Computed values

BEEF-vdW predicts that the CoIr3(11-20) surface (R-3m) (slab thickness = 8.0 Å) (remark: doubtful: it includes the strain energy of another functional's geometry) has a surface energy σ of 2.81 J/m2.

r2SCAN+rVV10 predicts that the MoWC2(100) surface (Imm2) (slab thickness = 7.2 Å) has a surface energy σ of 4.17 J/m2.

r2SCAN+D4 predicts that the TlAgO2(11-20) surface (R-3m) (slab thickness = 8.6 Å) has a surface energy σ of 0.75 J/m2.

SOGGA gives the (001) surface of Ru4Ni (Immm) (13.1 Å film) (remark: doubtful: it includes the strain energy of another functional's geometry) a surface energy σ of 3.28 J/m2.

r2SCAN+SOC gives the Ru2LaSi2N(100) surface (I4/mmm) (slab thickness = 8.1 Å) a surface energy σ of 2.04 J/m2.

r2SCAN gives the (001) surface of Hf2TaNbGe2 (Immm) (7.3 Å film) a surface energy σ of 1.80 J/m2.

r2SCAN gives the Zr2BTe(11-20) surface (P6_3/mmc) (slab thickness = 7.2 Å) a surface energy σ of 1.74 J/m2.

PBEsol gives the AlZr2Si2(010) surface (C2/c) (slab thickness = 5.2 Å) a surface energy σ of 1.90 J/m2.

LDA gives the Al6NiTi(010) surface (C2/m) (slab thickness = 3.9 Å) (remark: doubtful: it includes the strain energy of another functional's geometry) a surface energy σ of 1.69 J/m2.

r2SCAN gives the (10-10) surface of Mg3Y3CuGe2 (P-62m) (12.4 Å film) a surface energy σ of 1.30 J/m2.

r2SCAN+SOC predicts that the Sn3HgSbAs(001) surface (P2_1/m) (slab thickness = 8.9 Å) (remark: doubtful: it includes the strain energy of another functional's geometry) has a surface energy σ of 0.36 J/m2.

r2SCAN gives the monoclinic HfO2(100) surface (slab thickness = 5.0 Å) a surface energy σ of 1.78 J/m2.